We ran r2SCAN + Boltzmann transport with a constant mean free path on LuAlSi (Cmcm) (structure optimized with r2SCAN, axes chosen so that b > c > a) (remark: not checked against measurements) and found that its transverse orbital magnetoresistance ratio averaged over three axes for field times mean free path of 100 T nm is 1.2 %, its transverse orbital magnetoresistance ratio averaged over three axes for field times mean free path of 1000 T nm is 38 %, its longitudinal orbital MR (three-axis average, field × mean free path = 100 T nm) is 0.45 % and its longitudinal orbital MR (three-axis average, field × mean free path = 1000 T nm) is 16 %.

When the aqueous cleavage of the Si-O bond of SiF3-OPO(OH)2 (a cluster model of phosphosilicate glass) by HF (3 further explicit waters, etchant at 1 mol/L, associative path) is calculated with r2SCAN-D4/SMD//B3LYP-D4 (remark: this method missed its lab check), the relative free energy ΔG of the adduct INT3 at 25 °C with the separated reactants as reference is -31.4 kJ/mol, the relative Gibbs free energy of transition state 4 at 25 °C (Si–O bond cleavage and H transfer, separated reactants = 0) is -35.7 kJ/mol and the G_rel of the product complex (25 °C, reference: infinitely separated reactants) is -40.8 kJ/mol.

We ran r2SCAN+rVV10 on the reaction CHO2* + H* → HCOOH at a full inhibitor layer of HCOOH (bound by HCOOH + OH* → CHO2* + H2O; 4.5 per nm²) on amorphous Al2O3 with 7.2 OH per nm² (1.11 nm² cell) (remark: one patch of a glass that a learned potential made; other bonds change too; the slab has a lower form) and found that its Bader partial charge on the reacting Al atom in the transition-state structure is 2.58 e and its Bader partial charge on the reacting H atom in the transition-state structure is 0.67 e.

When an O vacancy near the interface in HfO₂/SiO₂/Si(001) (0.3 Å into the Si from interface 1, the upper (001) face of Si against SiO2, total charge 0, reaction: Si-Si + NH3 → Si-NH2 + H-Si) is calculated with r2SCAN + transition-state theory with a kT/h prefactor (remark: one path at one site in one model; not checked against measurements), the log10 of the ZPE-corrected forward rate constant in s⁻¹ at 125 °C is -32.9, the log10 of the ZPE-corrected forward rate constant in s⁻¹ at 400 °C is -13.9, the log10 k_r (s⁻¹, ZPE-corrected, T = 125 °C) is -3.3 and the log10 k_r (s⁻¹, ZPE-corrected, T = 400 °C) is 3.6.

We ran r2SCAN meta-GGA on a Zn atom (bonded to 5 O; 3.55 Å from the defect) at an O vacancy (charge 0; the missing O was bonded to 2 In, 1 Ga and 1 Zn; nearest metals Ga at 1.7 Å, Zn at 1.7 Å, In at 2.5 Å, In at 3.0 Å and Ga at 3.5 Å) in amorphous phase of In-Ga-Zn-O with 5:1:3 cation stoichiometry (remark: such values missed their lab check; a learned potential made the glass) and found that its ⁶⁷Zn quadrupolar coupling constant C_Q is -11.9 MHz and its η (EFG) is 0.60.

When the initial uptake of bis(acetylacetonato)dicarbonylruthenium after the inhibitor (dimethylamino)trimethylsilane (100 Pa; a full layer wherever it stays) on clean (0001) surface of ruthenium in comparison with amorphous SiO₂ bearing 4.1 OH per square nanometer (P_prec = 10 Pa) is calculated with transition-state theory on rev-vdW-DF2//r2SCAN+rVV10 (no better than guessing on published processes) (remark: this method missed its lab check on sticking probabilities; first steps on ideal surfaces, not a film's selectivity; one patch of a glass that a learned potential made; the limits are for a further step that takes 1 s or no time; the slab has a lower form; this approach missed its lab check on selectivity; uptake on Ru(0001) is rough; uptake on SiO2 is rough), the lower bound on the orders of magnitude by which uptake is faster on Ru(0001) than on SiO₂ at 150 °C is 29.1, the lower bound on the orders of magnitude by which uptake is faster on Ru(0001) than on SiO₂ at 250 °C is 22.8, the upper limit of log10 of the uptake rate on Ru(0001) over that on SiO₂ at 150 °C is 30.3 and the upper limit of log10 of the uptake rate on Ru(0001) over that on SiO₂ at 250 °C is 24.6.

We ran one-shot HSE06 on r2SCAN+rVV10 orbitals and geometries on a free-standing (010) slab of polar orthorhombic (Pca21) HfO₂ with 6 cation layers (polar c axis, coverage of 1 H₂O per 26 Å² on each face) (remark: this method missed its lab check; sensitive to the arrangement of H; the k-mesh can miss a band edge) and found that its ionisation potential from the bulk valence band maximum averaged over the two faces is 7.72 eV.

We ran rev-vdW-DF2 on CNCO adsorbed on the Co (0001) facet (remark: this method missed its lab check) and found that its formation energy relative to CH₄(g), NH₃(g), H₂O(g) and H₂(g) is 3.94 eV.

When a Si_Se center in α-arsenic triselenide (4e site, 2-fold As coordination, ⟨d⟩ = 2.43 Å) is calculated with r2SCAN+rVV10, the d_min(Si–Se), q = -1 is 2.41 angstrom, the off-center displacement of Si (charge state -1) is 0.23 angstrom, the d_min(Si–As), q = -2 is 2.40 angstrom and the off-center displacement of Si (charge state -2) is 0.66 angstrom.

We ran HSE06 on r2SCAN geometries on vacancy on the N sublattice at a threading edge dislocation (Burgers vector a) of aluminum nitride (AlN) (P6₃mc) (Burgers vector 1/3⟨11-20⟩, line along [0001], glide plane (1-100), core structure: 4 ring, one defect per 10.0 Å of line) (remark: the same calculation in r2SCAN missed its lab check in Si; may include the metastable core's own relaxation) and found that its defect–dislocation binding energy at E_F = E_V + 0.5 eV, positive for attraction is 4.14 eV and its defect–dislocation binding energy at E_F = E_V + 3.72 eV, positive for attraction is 3.30 eV.

When H on O's site in rutile SnO2 (P42/mnm) (charge +1, no free-carrier scattering, 1e20 defects/cm³, averaged over directions) is calculated with r2SCAN + T-matrix and Boltzmann transport (remark: this method missed its lab check on dopants that give free carriers; rough, as a distortion around the defect is nearly unstable), the κ_lat at room temperature with the defects modeled as pure mass disorder is 46.7 W m-1 K-1.

When HF adsorbed on Pt(111) is calculated with r2SCAN+rVV10//rev-vdW-DF2 (remark: the same calculation in rev-vdW-DF2 missed its lab check on binding energies), the harmonic Gibbs free energy of adsorption at 10 Pa and 200 °C is 0.60 eV, the harmonic Gibbs free energy of adsorption at 10 Pa and 300 °C is 0.77 eV and the harmonic Gibbs free energy of adsorption at 10 Pa and 400 °C is 0.93 eV.

When dissociation of adsorbed C₂H₆ into 2 adsorbed CH₃ on the Co/Si-terminated CoSi₂(110) surface is calculated with harmonic transition-state theory on RPBE//rev-vdW-DF2, the log10 k_b (s⁻¹ per site, unit coverages) at 300 °C is -10.3 and the base-10 logarithm of the reactive sticking coefficient at 300 °C is -28.0.

We ran r2SCAN meta-GGA on H_i defect in amorphous In-Ga-Zn oxide, cation ratio In:Ga:Zn = 5:1:6 (simulation cell of 162 atoms, sample ID 7) (remark: a learned potential made the glass; not checked against measurements) and found that its mean O-site energy relative to the most stable form identified, over all O sites, +1 charge state is 0.84 eV and its std. dev. of E over all O sites, charge state +1 is 0.36 eV.

We ran LAK with a full core hole on r2SCAN geometries on an O atom (neighbours Ga at 1.91 Å (which has 5 O), Zn at 2.01 Å (4 O), In at 2.17 Å (5 O), In at 2.21 Å (5 O); 2.6 Å from the defect) at an O vacancy (charge +2; the missing O was bonded to 2 In, 1 Ga and 1 Zn; nearest metals In at 2.3 Å, Zn at 2.4 Å, In at 2.5 Å, Ga at 2.8 Å and Zn at 3.3 Å) in am-InGaZnO₄ (remark: such values missed their lab check; a learned potential made the glass) and found that its oxygen K-edge absorption threshold shift ΔE relative to the same atom in the absence of the defect is -0.01 eV and its O K-edge XAS centroid shift vs. the same atom in the defect-free structure is -0.19 eV.

When an asymmetric grain boundary in Os₂Al₃-type Ru₂Al₃ with boundary planes (1 0 1) and (4 3 5̄) and a misorientation angle of 44° is calculated with RPBE (remark: not checked against measurements), the grain-boundary energy γ_GB is 1.43 J/m2.